Crystal, Symmetry, Method, Relative total energy (Pnnm phase taken as zero) [meV per atom]
InS, P63mc, PBEsol, 248.3